Calculated properties

VGaO₄ (P1̄, #2) was studied in r2SCAN, where its magnetic moment per atom equals 0.00 μB/atom. Within r²SCAN+rVV10, MoLiOCl₂F₃ (P1̄, #2) is found to have a magnetic moment per atom of 0.00 μB/atom. Within r²SCANh, BiTa7O19 (P-6c2) is found to have a magnetic moment per atom of 0.00 μB/atom. GaZnLi₂ (F4̄3m, #216) was studied in r2SCAN, where its magnetic moment per atom equals 0.00 μB/atom.